Simulation summary

Within r²SCAN, a complex of Ga-site Si and O-site N in IGZO (InGaZnO4) (P2/m) (Ga and Zn ordered in rows, charge +1, C1 symmetry, local vibrational mode: the highest of 4, mainly a stretch of O-Si) (remark: its lab check passed, but had no case like this) is found to have a change in harmonic wavenumber when the defect's silicon-28 atom is replaced by silicon-30 of -12.1 cm⁻¹ and a harmonic wavenumber shift Δν for ¹⁸O-for-¹⁶O substitution at one oxygen atom 1.64 Å from the defect's silicon of -21.9 cm⁻¹.
Within r²SCAN, a complex of interstitial H and substitutional Sb in germanium (Ge) (at the measured lattice, charge 0, C3v symmetry, local vibrational mode: the 2nd highest of 2, a bend or wag of H across its bond to Ge, 2-fold degenerate) (remark: the cell may be too small) is found to have a change in harmonic wavenumber upon deuteration at the defect's H site of -219.5 cm⁻¹ and a ν(H)/ν(D) (harmonic, H → D at the defect) of 1.410.
P on Si's site next to interstitial C in 4H-SiC (P63mc) (4H polytype, charge +1, Cs symmetry, local vibrational mode: the highest of 4, mainly a stretch of C-C) was studied in r²SCAN (remark: the ground state's spin is unsure), where its change in harmonic wavenumber when the defect's carbon-12 atom is replaced by carbon-13 equals -26.4 cm⁻¹ and its harmonic frequency shift on substituting ¹³C for ¹²C at a neighbouring site 1.36 Å from the defect C atom equals -30.4 cm⁻¹.
Within r²SCAN, interstitial N in zinc(II) oxide (ZnO) (charge 0, Cs symmetry, local vibrational mode: the 2nd highest of 3, an asymmetric Zn-N-Zn stretch) (remark: its lab check passed, but had no case like this) is found to have a change in harmonic vibrational frequency on ¹⁵N labelling of the ¹⁴N atom of the defect of -20.9 cm⁻¹.
Within r²SCAN, interstitial C in zinc-blende Si0.5Ge0.5 (an ordered alloy, charge 0, C2v symmetry, local vibrational mode: the 2nd highest of 3, mainly a stretch of Ge-C) is found to have a change in harmonic wavenumber when the defect's carbon-12 atom is replaced by carbon-13 of -27.1 cm⁻¹.
A complex of interstitial H and an O vacancy defect in ordered Hf0.5Zr0.5O2 (Pc) (polar orthorhombic phase, Hf and Zr in alternate (001) planes, charge -2, at a 3-fold site of O, C1 symmetry, local vibrational mode: the 2nd highest of 2) was studied in r²SCAN, where its change in harmonic wavenumber upon deuteration at the defect's H site equals -331.6 cm⁻¹ and its ν(H)/ν(D) (harmonic, H → D at the defect) equals 1.399.
A complex of interstitial H and substitutional Pt in silicon (Si) (charge 0, Cs symmetry, local vibrational mode: the 2nd highest of 3, a bend or wag of H across its bond to Pt) was studied in r²SCAN, where its harmonic isotope shift for ²⁸Si → ³⁰Si at a nearby Si atom equals -1.1 cm⁻¹.
Within r²SCAN, O-site C in monoclinic hafnia (charge +3, at a 3-fold site of O, C1 symmetry, local vibrational mode: the highest of 2) (remark: its lab check passed, but had no case like this) is found to have a change in harmonic wavenumber when the defect's carbon-12 atom is replaced by carbon-13 of -24.3 cm⁻¹ and a harmonic wavenumber shift Δν for ¹⁸O-for-¹⁶O substitution at one oxygen atom 1.39 Å from the defect's carbon of -16.4 cm⁻¹.
Within r²SCAN, a complex of interstitial H and O-site N in sapphire (aluminum oxide) (charge +1, C1 symmetry, local vibrational mode: the highest of 2, mainly a stretch of N-H) is found to have a change in harmonic wavenumber upon deuteration at the defect's H site of -896.3 cm⁻¹, a ν(H)/ν(D) (harmonic, H → D at the defect) of 1.373 and a change in harmonic vibrational frequency on ¹⁵N labelling of the ¹⁴N atom of the defect of -6.5 cm⁻¹.
Within r²SCAN, a complex of interstitial H and Si-site Sn in quartz (silicon dioxide) (P3_221) (charge -1, C1 symmetry, local vibrational mode: the highest of 2, mainly a stretch of O-H) (remark: rough, as the stretch pulls hard on its neighbours) is found to have a change in harmonic wavenumber upon deuteration at the defect's H site of -853.0 cm⁻¹, a ν(H)/ν(D) (harmonic, H → D at the defect) of 1.367 and a harmonic wavenumber shift Δν for ¹⁸O-for-¹⁶O substitution at one oxygen atom 0.99 Å from the defect's hydrogen of -11.4 cm⁻¹.
A complex of interstitial H and O-site C in beta-gallium(III) oxide (charge -1, at a 3-fold site of O, Cs symmetry, local vibrational mode: the highest of 4, mainly a stretch of C-H) was studied in r²SCAN, where its change in harmonic wavenumber upon deuteration at the defect's H site equals -850.1 cm⁻¹, its ν(H)/ν(D) (harmonic, H → D at the defect) equals 1.366 and its change in harmonic wavenumber when the defect's carbon-12 atom is replaced by carbon-13 equals -8.6 cm⁻¹.
Within r²SCAN, a complex of Si-site Ge and Si-site C in β-silicon nitride (P6_3/m) (charge +1, C1 symmetry, local vibrational mode: the 2nd highest of 2) is found to have a change in harmonic wavenumber when the defect's carbon-12 atom is replaced by carbon-13 of -29.4 cm⁻¹.